| Compound | System | Method | Remark | Result |
|---|---|---|---|---|
| gaseous GaCl | - | ωB97M-V//PBE0-D3(BJ) | - | multiplicity (2S + 1) of the ground state 1 |
| gaseous BMe2(PH3)⁻ | anion of: dimethyl(phosphine)boron | ωB97M-V//ωB97X-D3(BJ) | - | multiplicity of the most stable spin state 1 |
| gaseous Mo(MeCp)(NO)⁻ | anion of: (methylcyclopentadienyl)(nitrosyl)molybdenum | ωB97M-V//ωB97X-D3(BJ) | - | multiplicity of the most stable spin state 4 |
| gaseous MoF4(OH)⁺ | cation of: tetrafluoro(hydroxo)molybdenum | ωB97M-V//ωB97X-D3(BJ) | a structure keeps a stray imaginary mode | multiplicity of the most stable spin state 1 |
| gaseous Mo(NHSi(OSiH3)3)Cl4 | - | ωB97M-V//ωB97X-D3(BJ) | - | lowest-energy spin multiplicity 2 |
| gaseous TiH2Cl⁺ | rearranged, cation of: chlorodihydridotitanium | ωB97M-V//ωB97X-D3(BJ) | - | multiplicity of the most stable spin state 3 |
| gaseous Ru(Me-amd)2(CO)⁺ | cation of: carbonylbis(N,N'-dimethylacetamidinato)ruthenium | ωB97M-V//ωB97X-D3(BJ) | - | multiplicity of the most stable spin state 2 |
| gaseous La(SH)2⁻ | anion of: bis(sulfanyl)lanthanum | ωB97M-V//ωB97X-D3(BJ) | a ground state's spin is unsure | multiplicity of the most stable spin state 1 |
| gaseous GeCl(OH) | name: chloro(hydroxo)germanium | ωB97M-V//ωB97X-D3(BJ) | - | multiplicity of the most stable spin state 1 |
| gaseous OsOCl3⁺ | cation of: trichlorooxoosmium | ωB97M-V//ωB97X-D3(BJ) | - | multiplicity of the most stable spin state 3 |
| gaseous InCl(OtBu)⁺ | cation of: (tert-butoxo)chloroindium | ωB97M-V//ωB97X-D3(BJ) | the ion is at best metastable | multiplicity of the most stable spin state 1 |
| gaseous SiPhF2⁺ | cation of: difluoro(phenyl)silicon | ωB97M-V//ωB97X-D3(BJ) | - | multiplicity of the most stable spin state 1 |
| gaseous Mo(NCMe)2⁻ | anion of: bis(acetonitrile)molybdenum | ωB97M-V//ωB97X-D3(BJ) | spin-contaminated | multiplicity of the most stable spin state 4 |
| gaseous VBr3 | - | ωB97M-V//PBE0-D3(BJ) | the program warned about an electronic state | multiplicity (2S + 1) of the ground state 3 |
| gaseous IrCp(CO) | name: carbonyl(cyclopentadienyl)iridium | ωB97M-V//ωB97X-D3(BJ) | a ground state's spin is unsure | multiplicity of the most stable spin state 3 |
| gaseous MoCl3 | name: molybdenum trichloride | ωB97M-V//ωB97X-D3(BJ) | - | multiplicity of the most stable spin state 4 |
| gaseous WCpH⁻ | anion of: (cyclopentadienyl)hydridotungsten | ωB97M-V//ωB97X-D3(BJ) | - | multiplicity of the most stable spin state 2 |
| gaseous WCl3(NH2) | name: amidotrichlorotungsten | ωB97M-V//ωB97X-D3(BJ) | - | multiplicity of the most stable spin state 3 |
| gaseous NbBr4⁻ | anion of: niobium tetrabromide | ωB97M-V//ωB97X-D3(BJ) | - | multiplicity of the most stable spin state 3 |
| gaseous Mn(dmamp)2 | dmamp: 1-dimethylamino-2-methyl-2-propoxo | ωB97M-V//PBE0-D3(BJ) | - | multiplicity (2S + 1) of the ground state 6 |
| gaseous Ta(NH2)2⁻ | anion of: diamidotantalum | ωB97M-V//ωB97X-D3(BJ) | - | multiplicity of the most stable spin state 3 |
| gaseous Cu(OH)(dmap)⁻ | rearranged, anion of: (1-dimethylamino-2-propoxo)(hydroxo)copper | ωB97M-V//ωB97X-D3(BJ) | - | multiplicity of the most stable spin state 1 |
| gaseous SiHI2⁺ | cation of: diiodosilyl radical | ωB97M-V//ωB97X-D3(BJ) | - | multiplicity of the most stable spin state 1 |
| gaseous RuF4⁺ | cation of: ruthenium tetrafluoride | ωB97M-V//ωB97X-D3(BJ) | a ground state's spin is unsure | multiplicity of the most stable spin state 2 |